Calculated properties

AgCl (space group P42/mnm), (110) surface, 22.5 Å film by HISS (remark: doubtful: it includes the strain energy of another functional's geometry) => surface energy 0.28 J/m²
Ba2Ag4Bi3Sb (space group P-4m2) by r²SCAN+SOC => density of states within about 0.4 eV of the Fermi level 0.314 states/eV per atom